Calculated properties

Within DFT (LDA), CuO(10-10) surface (P6_3mc) (5.4 Å thick layer) is found to have a work function Φ of 6.00 eV. In the lab, CuO (tenorite, C2/c) shows a work function of 5.3 eV.
Within DFT-PBE, Al2In(10-10) surface (P-3m1) (13.3 Å thick layer) is found to have a work function Φ of 3.96 eV.
The (10-10) surface of WTiN2 (P-3m1) (9.9 Å film) was studied in RPBE, where its work function Φ equals 3.65 eV.
Within PBE+D3(BJ), a two-dimensional structure of Mo2WNbS8 (Pm) (layer number N = 1) is found to have a work function Φ of 5.81 eV.
A (100)-oriented slab of PdCo (~8 Å thick ({110} of the parent cubic lattice), outermost Pd replaced by Ni) was studied in DFT-PBEsol, where its work function Φ equals 4.48 eV.
Within PBE+D3(BJ), a sheet of HfNbS4 (P2/m) (2 layers) is found to have a work function Φ of 5.40 eV.
Within DFT-PBEsol, rock-salt TiN(1 1 0) surface (7.4 Å thick layer) is found to have a work function Φ of 3.11 eV. When TiN (Fm-3m) is measured, the work function is 3.74 eV.
Within revPBE, ZrCu2P2(0001) surface (P-3m1) (12.2 Å thick layer) is found to have a work function Φ of 4.54 eV.
C49 HfSi2(0 0 1) surface (7.3 Å thick layer) was studied in vdW-DF, where its work function Φ equals 4.13 eV. When HfSi2 (Cmcm) is measured, the work function is 4.51 eV (298 K).
Al3Cu2(10-10) surface (P-3m1) (7.2 Å thick layer) was studied in PBE+D3(BJ), where its work function Φ equals 4.41 eV.
The (100) surface of Ba2Ni5Ge4 (C2/m) (10.8 Å film) was studied in DFT-r2SCAN, where its work function Φ equals 2.93 eV.
The (010) surface of LuYNi2In (Amm2) (3.8 Å film) was studied in DFT-PBEsol, where its work function Φ equals 3.32 eV.